First-principles data

ordered Si0.5Ge0.5 (#187) (+1.5% isotropic strain within the (10-10) plane) was studied in GLLB-SC, where its mean electron effective mass equals 0.34 m_e.
C8H32N4O16P4 (#82) was studied in PBEsol+D3, where its mean electron effective mass equals 1.05 m_e.
Sc3IrO6 (#148) was studied in LAK, where its mean electron effective mass equals 2.54 m_e.
Zn4O3S (I-42m) (+1.6% uniaxial strain along [110], other dimensions held) was studied in DFT-PBEsol, where its mean electron effective mass equals 0.12 m_e.
Within DFT-PBEsol, Ba4Al6O12S (I-43m) is found to have a mean electron effective mass of 0.42 m_e.
Within MS0, CaPS3 (#148) is found to have a mean electron effective mass of 0.92 m_e.
Sr2B2SiO7 (#113) was studied in DFT-PBEsol, where its mean electron effective mass equals 0.54 m_e.
Mn2P2O7 (P21/c) was studied in MS1, where its mean electron effective mass equals 0.44 m_e.